Calculated properties

rev-vdW-DF2//r2SCAN+rVV10 run on hydroxylated m-ZrO2(-111) with 4.5 × 10¹⁴ bridging OH/cm², reaction HfI4 → HfI3* + I*, 1.33 nm² cell (remark: r2SCAN+rVV10 missed its lab check on barriers; includes a rearrangement of the surface) finished: energy barrier with respect to the adsorbed state = 0.42 eV
r2SCAN+rVV10 run on fluorine-passivated Si(100)-2×1 surface with one fluorine atom on each dimer atom, etch step F2(g) → F (on a further Si and a further Si) + F (on a further Si), with the surface's Si-Si parted (the first reaction of F2 near the C-Si back bond of (*Si)CF3; once the site has reacted with 2 F2; C in place of the reacting Si atom), 1.18 nm² cell finished: ZPE correction to E_ads (before reaction) = 0.02 eV, ZPE correction to the reaction energy (separated reactants → product) = 0.06 eV
HSE06 on r2SCAN+rVV10 geometries run on wurtzite MgO with 3 Be for Mg in 16 formula units, lowest arrangement found, stress-free (remark: not checked against measurements; the wurtzite cell's phonons weren't tested) finished: energy relative to the rock-salt phase = 10.1 meV per formula unit
r2SCAN-D4/SMD//B3LYP-D4 run on aqueous cleavage of the Si-O bond of Si(OH)3-OH by water (helped by H3PO4), 3 further explicit waters, etchant at 1 mol/L, an alternative to the lowest path found, associative path (remark: this method missed its lab check) finished: Gibbs energy of activation at 25 °C taken as the largest increase from the reactants or any preceding minimum = 68.1 kJ mol⁻¹
LAK on r2SCAN geometries run on amorphous multicomponent oxide with In, Ga and Zn cations in a mole ratio of 3:1:2, Zn atom (bonded to 5 O; 3.87 Å from the defect) at interstitial H (charge -1; as a hydroxyl; nearest metals In at 2.6 Å, In at 2.6 Å, Ga at 2.7 Å, Zn at 2.8 Å and In at 3.1 Å) (remark: such values missed their lab check; a learned potential made the glass; it may ionize in a larger cell; metals trap two of the electrons, and in HSE06 such forms are almost never as stable as charge +1) finished: C_Q(⁶⁷Zn) = 27.3 MHz
HSE06 run on interstitial H near the interface of amorphous Al2O3 on bixbyite In2O3(001), 4.9 Å into the amorphous Al2O3 from interface 2, bonded to 1 O at charge +1, bonded to 2 Al at charge -1 (remark: one site in one model) finished: net spin moment, q = 0 = 1 Bohr magnetons, atomic charge of H in the intrinsic atomic orbital basis, charge state 0 = 0.08 e, Hirshfeld spin on the main spin-bearing atom, H, q = 0 = 0.61 Bohr magnetons
optB86b-vdW run on a bilayer of α-In2Se3-type Ga2S3 (fourfold side up) on α-In2Se3-type Ga2S3 (fourfold side down) sliding from AbBcA BaCcB to AbBcA CbAaC stacking, sites lettered from the bottom, anions in capitals (remark: the same calculation in r2SCAN+rVV10 missed its lab check; sensitive to the choice of valence shells) finished: shear domain wall width (Frenkel-Kontorova model) = 3.89 nm
PBE0-D3(BJ)//ωB97X-D3(BJ) (ωB97X-V for some structures) run on intermediate in the gas-phase exchange of ligands between MoF5 and BH3 to give MoHF4 and BH2F, doublet, with both the old and the new bonds (remark: not checked against measurements) finished: relative enthalpy ΔH at 298 K (isolated reactants taken as zero) = -80.8 kJ mol⁻¹